We ran r²SCAN+rVV10 on rev-vdW-DF2 geometries on an ordered monolayer of the thiol C4H10S (R-SH → RS* + H*, R = butyl, H* on a surface anion) on clean (101) facet of anatase-phase TiO2 (coverage 3.45 molecules nm⁻², 2 per surface cell) (remark: this kind of calculation missed its lab check; such changes were mostly too negative; protons moved, so the layer isn't quite the equation's product) and found that its work function change upon coating (vacuum level shift, no band bending) is -1.15 eV.
We ran rev-vdW-DF2 on an ordered monolayer of the thiol C8H18S (R-SH → RS* + H*, R = octyl, H* on a surface anion) on adsorbate-free α-Al2O3(0001) (coverage 2.56 molecules nm⁻², 1 per surface cell) (remark: this kind of calculation missed its lab check; such changes were mostly too negative) and found that its work function change upon coating (vacuum level shift, no band bending) is 1.08 eV.
We ran r²SCAN+rVV10 on rev-vdW-DF2 geometries on an ordered monolayer of the thiol C11H25NS (R-SH → RS* + ½ H2, R = 11-aminoundecyl) on bare Ru(0001) substrate (coverage 4.54 molecules nm⁻², 2 per surface cell) (remark: this kind of calculation missed its lab check; such changes were mostly too negative) and found that its overlayer-induced change in work function ΔW is -2.13 eV.
When an ordered monolayer of the carboxylic acid C7H5F9O2 (R-COOH → RCOO* + H*, R = 1H,1H,2H,2H-perfluorohexyl, H* on a surface anion) on clean Cu2O(111) surface (coverage 1.61 molecules nm⁻², 1 per surface cell) is calculated with optB88-vdW on rev-vdW-DF2 geometries (remark: this kind of calculation missed its lab check; such changes were mostly too negative; a non-stoichiometric surface may be more stable; includes a rearrangement of the surface), the work function change upon coating (vacuum level shift, no band bending) is -0.57 eV.
When an ordered monolayer of the phosphonic acid C8H19O3P (R-PO(OH)2 → RPO3* + H2, R = octyl) on bare Cu(111) substrate (coverage 5.21 molecules nm⁻², 2 per surface cell) is calculated with rev-vdW-DF2 (remark: this kind of calculation missed its lab check; such changes were mostly too negative; includes a rearrangement of the surface), the overlayer-induced change in work function ΔW is -0.56 eV.
We ran r²SCAN+rVV10 on rev-vdW-DF2 geometries on an ordered monolayer of the amine C4H11N (R-NH2 → RNH2*, R = butyl) on HfO2(001) (monoclinic, clean surface) (coverage 2.53 molecules nm⁻², 2 per surface cell) (remark: this kind of calculation missed its lab check; such changes were mostly too negative; includes a rearrangement of the surface) and found that its work function change upon coating (vacuum level shift, no band bending) is -1.89 eV.
We ran optB88-vdW on rev-vdW-DF2 geometries on an ordered monolayer of the amine C8H19N (R-NH2 → RNH2*, R = octyl) on bare Mo(110) (4.09 molecules per nm², 2 per cell) (remark: this kind of calculation missed its lab check; such changes were mostly too negative; noisy by about 0.05 eV) and found that its overlayer-induced change in work function ΔW is -2.44 eV.
We ran r²SCAN+rVV10 on rev-vdW-DF2 geometries on an ordered monolayer of the carboxylic acid C5H10O2 (R-COOH → RCOO* + ½ H2, R = butyl) on bare Co(0001) substrate (coverage 3.81 molecules nm⁻², 1 per surface cell) (remark: this kind of calculation missed its lab check; such changes were mostly too negative) and found that its overlayer-induced change in work function ΔW is -1.48 eV.
When an ordered monolayer of the thiol C6H6S (R-SH → RS* + ½ H2, R = phenyl) on bare W(110) (4.04 molecules per nm², 2 per cell) is calculated with BEEF-vdW on rev-vdW-DF2 geometries (remark: this kind of calculation missed its lab check; such changes were mostly too negative), the overlayer-induced change in work function ΔW is -1.81 eV.
When an ordered monolayer of the amine C12H27N (R-NH2 → RNH2*, R = dodecyl) on clean TiN(100) surface (coverage 3.2 molecules nm⁻², 2 per surface cell) is calculated with r²SCAN+rVV10 on rev-vdW-DF2 geometries (remark: this kind of calculation missed its lab check; such changes were mostly too negative), the overlayer-induced change in work function ΔW is -1.59 eV.
We ran rev-vdW-DF2 on an ordered monolayer of the silanetriol C11H26O4Si (O-H* + R-Si(OH)3 → O-Si(OH)2R* + H2O, R = 11-hydroxyundecyl) on β-Si3N4(0001) with 6.0 OH and 6.0 NH per nm² (2 molecules per nm², 1 per cell) (remark: this kind of calculation missed its lab check; such changes were mostly too negative; the silanes aren't cross-linked) and found that its work function change upon coating (vacuum level shift, no band bending) is -0.80 eV.
We ran optB88-vdW on rev-vdW-DF2 geometries on an ordered monolayer of the aminosilane C16H37NSi (O-H* + R-SiMe2(NMe2) → O-SiMe2R* + HNMe2, R = dodecyl) on hydroxylated α-quartz SiO2(0001) (9.7 geminal silanols/nm²) (coverage 3.25 molecules nm⁻², 2 per surface cell) (remark: this kind of calculation missed its lab check; such changes were mostly too negative) and found that its work function change upon coating (vacuum level shift, no band bending) is -1.35 eV.
When an ordered monolayer of the thiol C10H5F17S (R-SH → RS* + H*, R = 1H,1H,2H,2H-perfluorodecyl, H* on a surface anion) on bare wurtzite ZnO(10-10) (coverage 2.39 molecules nm⁻², 2 per surface cell) is calculated with rev-vdW-DF2 (remark: this kind of calculation missed its lab check; such changes were mostly too negative), the work function change upon coating (vacuum level shift, no band bending) is -0.28 eV.
We ran r²SCAN+rVV10 on rev-vdW-DF2 geometries on an ordered monolayer of the alkyne C8H6 (Si-H* + R-C≡CH → Si-CH=CHR*, R = phenyl) on Si(100)-(2×1), with one H on each dimer atom (3.38 molecules per nm², 2 per cell) (remark: this kind of calculation missed its lab check; such changes were mostly too negative) and found that its work function change upon coating (vacuum level shift, no band bending) is -0.90 eV.
When an ordered monolayer of the sulfonic acid C12H26O3S (R-SO3H → RSO3* + H*, R = dodecyl, H* on a surface anion) on WO3(001) (monoclinic, clean surface) (coverage 3.69 molecules nm⁻², 2 per surface cell) is calculated with rev-vdW-DF2 (remark: this kind of calculation missed its lab check; such changes were mostly too negative; protons moved, so the layer isn't quite the equation's product), the work function change upon coating (vacuum level shift, no band bending) is -0.71 eV.
When an ordered monolayer of the thiol C8H18S (R-SH → RS* + ½ H2, R = octyl) on bare Au(111) substrate (coverage 5.49 molecules nm⁻², 2 per surface cell) is calculated with optB88-vdW on rev-vdW-DF2 geometries (remark: this kind of calculation missed its lab check; without the metal adatoms that real thiolates bind; such changes were mostly too negative; noisy by about 0.05 eV; without the herringbone reconstruction), the overlayer-induced change in work function ΔW is -1.41 eV.